According to transition-state theory on optB88-vdW//r2SCAN+rVV10, the reaction O-H* + AlMe2(OiPr) → O-AlMe2* + iPrOH (AlMe2(OiPr) = isopropoxodimethylaluminium) on a-SiO₂ (4.1 OH/nm²) (10 Pa gas pressure, 1.45 nm² cell) (remark: not checked against measurements; an upper limit; one patch of a glass that a learned potential made; the slab has a lower form) has a kB T² d ln k_des/dT for the gaseous product at 250 °C of 0.83 eV and a log10 k in s⁻¹ for the product desorption step at 250 °C of 9.0.
According to transition-state theory on ωB97M-V//r2SCAN+rVV10, the reaction C2F3O2* + H2O → CF3COOH + OH* at a full inhibitor layer of CF3COOH (bound by CF3COOH + NH2* → C2O2F3* + NH3; 3.4 per nm²) on amorphous Si₃N₄ with 4.3×10¹⁴ cm⁻² NH₂ and 4.3×10¹⁴ cm⁻² NH (10 Pa gas pressure, 1.16 nm² cell) (remark: r2SCAN+rVV10 missed its lab check on layers' densities and losses; its edge-sharing tetrahedra may be unusually reactive; one patch of a glass that a learned potential made; the slab has a lower form) has a kB T² d ln k_des/dT for the gaseous product at 250 °C of 0.70 eV and a log10 k in s⁻¹ for the product desorption step at 250 °C of 10.1.
According to transition-state theory on optB88-vdW//r2SCAN+rVV10, the reaction O-H* + BCl3 → O-BCl2* + HCl on amorphous Al2O3 with 7.2 OH per nm² (1.11 nm² cell, gas at 10 Pa) (remark: not checked against measurements; one patch of a glass that a learned potential made; other bonds change too; the slab has a lower form; with estimated vibrations) has a kB T² d ln k_des/dT for the gaseous product at 250 °C of 0.43 eV and a log10 k in s⁻¹ for the product desorption step at 250 °C of 11.2.